{"formula": "MoTaS₃Se", "sg": "P3m1", "case": "neutral molybdenum antisite on the sulfur site (MoS) (site 3 of 6), 36-atom cell, from the pure elements", "xc": "r2SCAN+rVV10", "energy of formation [eV]": 4.17}